Simulation summary

Compound & Method & Remark & Bond dissociation energy D_0 [eV] \\
\hline
gas-phase dissociation Ir(C5Me5)(C2H4)2 → Ir(C2H4)2 + C5Me5 & r2SCAN-D4//ωB97X-D3(BJ) & not checked against measurements & 3.62 \\